Rh₃Mg₃Ge (space group #166) by r2SCAN => electronic density of states near the Fermi level (within about 0.4 eV) 0.203 states/eV per atom
InAu₃Sc₂ (space group #164), neutral Au on the In site, 36 atoms/cell by r2SCAN+SOC => electronic density of states near the Fermi level (within about 0.4 eV) 0.480 states/eV per atom